DFT results

crystal; symmetry; system; theory; surface formation energy [J/m^2]
SrPd2As2; P4/mmm; (001) surface; r2SCAN meta-GGA; 0.67